DFT results

Au2InSb (space group Pm, #6); GGA-PBEsol (remark: doubtful: the cell and its end members may not have kept one structure); alloy formation enthalpy from the P21/m parent compounds AuSb and AuIn: 12.33 meV per atom